First-principles data

PBEsol predicts that ScZrAuZn (P4mm) has a Debye temperature from elastic constants of 228.0 K.
PBEsol gives LuBiO4 (C2/c) a Debye temperature from elastic constants of 346.8 K.
HSE06 predicts that AsCaMg2P (P3m1, #156) has a Debye temperature from elastic constants of 445.6 K.
PBEsol predicts that AgB2LiSe4 (I-4, #82) has a Debye temperature from elastic constants of 292.2 K.
HSE06 predicts that GaNi2Zn (P4/mmm, #123) has a Debye temperature from elastic constants of 376.1 K.
PBEsol gives La2O6PtZn (R-3, #148) a Debye temperature from elastic constants of 356.8 K.
PBEsol gives ordered Hf0.5Ti0.5WSi2 (Pm, #6) a Debye temperature from elastic constants of 441.0 K.
PBEsol predicts that Pt2B (Pnnm) has a Debye temperature from elastic constants of 271.8 K.